{"compound": "BeZnSi2N4", "space_group": "I-4, No. 82", "method": "DFT (r2SCAN)", "ordinary refractive index": 2.151, "n (E ∥ c)": 2.149}